First-principles data

ZnCuMn<sub>3</sub>Hf in R3m by DFT-LDA (remark: doubtful: it includes the strain energy of another functional's geometry) => enthalpy of mixing ΔH<sub>mix</sub> from the F-43m end members HfCu<sub>4</sub>Zn and HfMn<sub>4</sub>Zn 77.38 meV per atom
ZnCu<sub>3</sub>MnHf in R3m by DFT (PBEsol) (remark: not the ground state; doubtful: the cell and its end members may not have kept one structure) => enthalpy of mixing ΔH<sub>mix</sub> from the F-43m end members HfCu<sub>4</sub>Zn and HfMn<sub>4</sub>Zn 138.2 meV per atom